Within ωB97X-D3(BJ), gaseous GeMe3(dmp) (name: (3-dimethylaminopropyl)trimethylgermane) is found to have a shortest center-to-ligand Ge-C distance of 1.956 angstrom, a longest Ge(center)–C(ligand) distance of 1.961 angstrom, a distance between Ge and N of 3.849 angstrom, a smallest C–Ge–C valence angle of 108 degrees, a maximum C-Ge-C angle of 113 degrees and a smallest C–Ge–N bond angle of 50 degrees.
the sixth transition state in the aqueous cleavage of the Si-N bond of Si(NH2)2F-N(SiH3)2 (a cluster model of silicon nitride) by water (helped by NH3) (3 further explicit waters, etchant at 1 mol/L, associative path; at this point: H transfer) was studied in B3LYP-D4/C-PCM, where its Si–N_LG distance (LG: leaving group) equals 1.955 angstrom and its magnitude of the imaginary wavenumber equals 378 cm-1.
Int-2 in the breaking of the silicon–nitrogen bond of SiF3–NHSiF3 (cluster model for silicon nitride) by aqueous HF with H3O⁺ (3 further explicit waters, etchant at 1 mol/L, its parts already together, associative path; at this point: adduct) was studied in B3LYP-D4/C-PCM, where its Si–N_LG distance (LG: leaving group) equals 1.985 angstrom.
the aqueous cleavage of the Si-H bond of SiH(OH)2-H by HF2⁻ (3 further explicit waters, etchant at 1 mol/L, associative path) was studied in LC-ωPBE-D3(BJ)/SMD//B3LYP-D4 (remark: this method missed its lab check), where its ΔG‡ at 25 °C (maximum rise in G from the reactants or any prior minimum) equals 60.8 kJ mol⁻¹ and its decadic logarithm of the Eyring–Polanyi rate per bond in s⁻¹ at 25 °C with etchant at 1 mol dm⁻³ equals 2.1.
The reaction GeH3C4H9(g) → GeH2C4H9* + H* (dissociative adsorption) at neighbouring atoms of two dimers in one row (bare Ge and bare Ge) on adsorbate-free Ge(001)-(2×1) (in-plane supercell area 2.56 nm²) was studied in HSE06-D3(BJ)//r2SCAN+rVV10 (remark: not checked against measurements; a state with two lone dangling bonds may have a lower, spin-polarized form), where its reaction energy from separated reactants to product equals -1.86 eV.
Ag_Cd in zinc blende CdTe (charge -1, atom: Te with 1 Ag at 2.79 Å and 3 Cd at 2.80 Å, 2.8 Å from the defect) was studied in r2SCAN, where its ground-state q_Bader(Te) equals -0.54 e and its Bader charge difference Δq of Te (defective minus pristine crystal) equals 0.06 e.
Within rev-vdW-DF2, CH3CHNCH3 adsorbed on CoSi2(110) exposing both Co and Si atoms (remark: this method missed its lab check on binding energies) is found to have a G_ads (harmonic), 10 Pa, 200 °C of -0.28 eV, a G_ads (harmonic), 10 Pa, 300 °C of 0.00 eV and a G_ads (harmonic), 10 Pa, 400 °C of 0.27 eV.
A C atom (in CH3; bonded to 3 H, and to Ti of the surface) of the adsorbed product of the step AlMe2(OiPr) → AlMe(OiPr)* + Me* on bare TiN(100) (coverage 0.86 per nm²) was studied in RPBE ΔSCF on r2SCAN+rVV10 geometries (remark: not checked against measurements; the program warned about the relaxation's electronic state; the product may have lower forms; the hole is probably overscreened in this small cell), where its C 1s core-level shift vs. C bonded to 3 H and Al in gaseous AlMe2(OiPr) (adsorbate-free surface work function added) equals -3.74 eV.
Within PBEsol on r2SCAN geometries, V migration by the vacancy mechanism in CuAl2 in I4/mcm (on Al's site, paired with a vacancy of Al, rich limits set by the pure elements or spontaneous vacancies, ignoring other compounds) (remark: the same calculation in r2SCAN missed its lab check; an upper bound; diffusion in real samples may be far faster) is found to have a Cu-rich activation energy for diffusion via equilibrium vacancies of 1.93 eV and an Al-rich activation energy for diffusion via equilibrium vacancies of 2.19 eV.
Ir_i in β-Si3N4 (charge +2, spin 1/2, about Ci symmetry, nucleus: Si with 4 N at 1.71 to 1.78 Å, 2.8 Å from the atom with the most spin, mean of 2 alike) was studied in PBEsol on HSE06 geometries (remark: the isotropic part lacks core polarization), where its isotropic ²⁹Si hyperfine parameter A_iso equals -0.37 MHz and its b(²⁹Si) (A∥ = a + 2b) equals -0.58 MHz.
The H_i-O_P complex in zinc blende InP (charge +1, spin 1/2, about C3v symmetry, nucleus: In with 1 H at 2.42 Å and 3 P at 2.54 Å, 2.42 Å from the atom with the most spin) was studied in r2SCAN on HSE06 geometries (remark: this charge is never the stable one; the isotropic part lacks core polarization; in a test radical the isotropic part was over 25% off the all-electron value), where its ¹¹⁵In isotropic hyperfine constant equals 1183 MHz and its anisotropic ¹¹⁵In hyperfine interaction constant b (A∥ = a + 2b) equals 131 MHz.
B_Si in zircon-type HfSiO4 (total spin moment of 2 μB in the +1 charge state and 1 μB in the 0 charge state) was studied in HSE06 (remark: the same atoms are lower as another defect; such energies were too low in their lab check), where its E_em for electron capture at q = +1 (vertical, if radiative) equals 5.35 eV and its vertical optical transition energy for hole ionization at q = +1 equals 1.90 eV.
Within r2SCAN+rVV10, beryllium and tin co-doped AlN, rocksalt phase, at 12.5% and 12.5% of the cation sites, respectively (zero pressure, one Al36Be6Sn6N48 SQS) (remark: the same calculation in HSE06 missed its lab check) is found to have a theoretical band gap (counting any defect levels) of 3.83 eV.
Within rev-vdW-DF2, an ordered monolayer of the thiol C4H10S (R-SH → RS* + ½ H2, R = butyl) on pristine (110) face of RuAl (grafting density 3.19 molecules/nm², 2 per simulation cell) (remark: r2SCAN+rVV10's magnetism here may be an artefact) is found to have a n(gauche) for the tail bonds of 0 per cell, an average number of bonds to the surface of 2 per molecule and an average adsorbate–substrate bond length d(S–Ru) of 2.33 angstrom.
An O atom (bonded to 3 In and 1 Zn; 2.89 Å from the defect) at an O vacancy holding one H (charge -1; as H on metal; the missing O was bonded to 1 In and 2 Ga; nearest metals Ga at 1.6 Å, In at 1.7 Å, Ga at 2.1 Å, In at 3.5 Å and In at 3.6 Å) in amorphous oxide with a metal composition of In:Ga:Zn = 4:1:1 was studied in r2SCAN (remark: such values missed their lab check; a learned potential made the glass; it may ionize in a larger cell; metals trap two of the electrons, and in HSE06 such forms are almost never as stable as charge +1), where its ¹⁷O NMR quadrupolar coupling parameter C_Q equals -2.12 MHz and its electric field gradient asymmetry parameter equals 0.58.
Within PBEsol ΔSCF on r2SCAN+rVV10 geometries, a C atom (bonded to 2 H, O and C; one of 3 alike) of intact adsorbed (3-aminopropyl)triethoxysilane on pristine copper (111) substrate (coverage 0.67 × 10¹⁴ cm⁻²) (remark: its lab check passed, but had no case like this) is found to have a C 1s binding energy (referenced to the Fermi level, calibrated to one measured line) of 286.07 eV.
Mo_C in cubic diamond (C) (charge +1, spin 1/2, about C2v symmetry, nucleus: Mo with 12 C at 1.85 to 2.57 Å, part of the defect and with the most spin) was studied in r2SCAN on HSE06 geometries (remark: transition-metal guests' couplings missed their lab check; the orbital term is left out, and may be large), where its a_iso for molybdenum-95 equals 65.2 MHz and its anisotropic ⁹⁵Mo hyperfine constant b (A∥ = a + 2b) equals 25.4 MHz.
Sb diffusion via vacancies in Ti2AlC in P63/mmc, No. 194 (on the Al sublattice, in a pair with one Al vacancy) was studied in optB86b-vdW on r2SCAN geometries (remark: the same calculation in r2SCAN missed its lab check; diffusion in real samples may be far faster), where its Q with thermal equilibrium vacancies (relative to bulk Al) equals 3.63 eV.
one Cl atom replacing one O atom in amorphous Ga-Zn oxide (Ga:Zn atomic ratio 5:1) (at an O site with original Ga–O bond lengths of 1.87, 1.93 and 1.95 Å) was studied in HISS (remark: a learned potential made the glass; not checked against measurements; one site in one model; includes a lasting rearrangement of the glass), where its Fermi level, counted upwards from the conduction band minimum, at which the ion takes two electrons and parts into a neutral O vacancy and a distant ion (charge +1) equals -0.82 eV.
Co on Si's site in 4H-SiC in P63mc (4H polytype, charge +1, on the Si site with 4 C at 1.89 to 1.90 Å, atom: C with 1 Co at 1.88 Å and 3 Si at 1.91 Å, 1.9 Å from the defect) was studied in r2SCAN, where its ground-state q_Bader(C) equals -2.11 e and its Bader charge difference Δq of C (defective minus pristine crystal) equals 0.62 e.
Within PBEsol, Ba- and Mo-codoped o-HfO2 (Pca2₁), Ba at 3.12% and Mo at 3.12% of the cation sublattice (no applied stress, random alloy modelled by one Hf30BaMoO64 SQS, single-domain, axis convention: 1 the longest axis, 3 parallel to P on the fluorite-referenced branch) (remark: not checked against measurements) is found to have a stiffness matrix element C11 of 318 GPa, a stiffness matrix element C22 of 367 GPa, a stiffness matrix element C33 of 349 GPa, a stiffness matrix element C23 of 128 GPa, a stiffness matrix element C13 of 96 GPa and a stiffness matrix element C12 of 129 GPa.
Within RPBE//rev-vdW-DF2, HCOOH* dissociation to COOH* and H* on the Ru(10-15) surface with 1.8 preadsorbed EtCp ligands per nm² (slab cell with a surface area of 1.69 nm²) (remark: an adsorbed state may be short-lived; the saddle is mainly another motion than the bond's breaking) is found to have a forward barrier E_a,fwd, referenced to the adsorbed reactant of 0.09 eV.
Within r2SCAN, the Li_i-Mg_Si complex in low quartz (SiO2) (total spin moment of 1 μB in the 0 charge state and 0 μB in the -1 charge state) (remark: the carrier changes its orbital on the way; such barriers missed their lab check, and real ones can be far lower) is found to have a Marcus barrier for hole capture in charge state -1 of 0.13 eV.
SiH2I2 on GaN(0001), top Ga atoms three-quarters OH-terminated and one-quarter H2O-terminated (coverage 0.95 per nm², reacted: split into SiOH3I (with OH from the surface, unbound) and I (on Ga), 1 I-Si bond opened) was studied in HSE06-D3//r2SCAN+rVV10 (remark: not checked against measurements; the slab has an unscreened polarization field; the surface is metastable, as it has a lower form; other products may be lower), where its reactive adsorption energy E_ads vs. gas-phase adsorbate (more negative = stronger binding) equals -1.95 eV.
thermal ALD of Ni2Al3 on Al-terminated Ni2Al3(10-11) from Ni(dmap)2, then Al(CH3)3, then H2 (doses: 10 Pa for 2 s then 100 Pa for 10 s then 100 Pa for 10 s, with 5 s purges, dmap: 1-dimethylamino-2-propoxide) was studied in a mean-field microkinetic model on RPBE//rev-vdW-DF2 (worse than guessing on published processes) (remark: this model missed its lab check; growth from the precursor alone may be false; the precursor already loosens a ligand as it lands; the model has no sink for the precursor's carbon, so any that stays limits growth; saturation is unsure, as dense layers rebuild the surface; self-limited growth, off the film's composition; the cycles swing, perhaps falsely, and their mean is taken), where its net Al GPC at 100 °C equals 0.15 atoms/nm² and its net Ni GPC at 100 °C equals 0.31 atoms/nm².
Within PBEsol, randomly placed Ta atoms on Sc sites in Al3Sc in Pm-3m (2.9 per 100 lattice sites, or 12% of the Sc sites) is found to have a ρ_calc of 3.52 g/cm3 and a volume dilatation referred to a perfect lattice of as many sites (uncertain by no less than 0.5 percentage points) of -1.3 %.
NF3 adsorbed at aminated monoclinic HfO2(001) (bridging NH2: 3.8 nm⁻², bridging OH: 3.8 nm⁻²) (molecularly adsorbed at 0.95 per nm²) was studied in r2SCAN+rVV10 (remark: the surface is metastable, as it has a lower form; at best metastable, as a reacted form is lower in r2SCAN+rVV10), where its shortest bond from adsorbate N to surface Hf equals 2.91 angstrom and its largest Δr(F–N) upon adsorption equals -0.011 angstrom.
C_Sb at the (111) intrinsic stacking fault in AlSb in F-43m, No. 216 (charge state -1) was studied in r2SCAN (VASP) (remark: not checked against measurements; uncertain by about 0.005 eV from the potential step across the fault), where its dopant segregation energy at the site closest to the fault plane, taken from the side of the polar fault with the lower dopant energy, negative values meaning segregation is favored equals 0.057 eV and its minimum segregation energy over sites near the planar fault, for the side of the polar fault on which the defect has the lower energy, negative if bound to the fault equals 0.020 eV.
Within r2SCAN, a Si dangling bond (backed by three N) with added S near the interface of SiO2 on Si3N4 (6.8 Å into the amorphous Si3N4 from interface 1) (remark: one site in one model; the site was built around H, so may be tight; a lower structure may be missing; the passivant also bonds to other atoms; not checked against measurements) is found to have an energy released on binding a free S atom, with the defect in charge state +1 both before and after of 2.34 eV, an energy released on binding a free S atom, with the defect in charge state -1 both before and after of 4.79 eV, a detachment energy of sulfur as a free atom when the Fermi level lies at the valence band edge of amorphous Si3N4 of 2.34 eV, an energy released on binding a free S atom, with the Fermi level at mid-gap of amorphous Si3N4 of 2.73 eV and an E_b(S) at E_F = E_C of a-Si3N4 (vs. free S atom, E_b > 0 means bound) of 7.17 eV.
a free-standing (100) film of 4 cation layers cut from polar orthorhombic (Pca21) Hf0.5Zr0.5O2 (polar axis c, Hf and Zr in alternate planes, with 2 H2O taken up on each face per 26 Å² cell) was studied in r2SCAN+rVV10 (remark: not checked against measurements), where its relative change in interlayer spacing from the bulk value for cation layers 1 and 2 (layer 1 at the positive face of the polarisation) equals 1.0 % and its relative change in interlayer spacing from the bulk value for cation layers 2 and 3 (layer 1 at the positive face of the polarisation) equals 0.4 %.
Within ωB97M-V/C-PCM//B3LYP-D4, the reaction of HF with Si(OH)F2–OSiH3 (model compound for SiO2) that cleaves the Si–O linkage in aqueous solution (1 M etchant, 2 more waters treated explicitly, associative channel) (remark: this method missed its lab check; the change with temperature is unreliable) is found to have a decadic logarithm of the Eyring–Polanyi rate per bond in s⁻¹ at 80 °C with etchant at 1 mol dm⁻³ of 4.3.
Within HSE06, the Ga_Si substitutional defect near the SiO2/Al0.25Ga0.75N interface, polar-face model (5.8 Å from the N-face Al0.25Ga0.75N (000-1) interface (interface 2) into the amorphous SiO2, bonded to 4 O) (remark: one site in one model; a metastable level; this method missed its lab check) is found to have an E_t − E_v (0/-1), Al0.25Ga0.75N of 0.71 eV, a thermodynamic transition level (0/-1), energy below the conduction band edge of Al0.25Ga0.75N of 3.01 eV, a Fermi level above the amorphous SiO2 VBM at which charge states 0 and -1 have equal formation energy of 1.54 eV and a separation between the amorphous SiO2 conduction-band edge and the 0/-1 trap level, E_C − E_t of 5.93 eV.